GGA-PBEsol gives Mg5Cd3Se8 (P222) a volume of 26.9 Å³ per atom.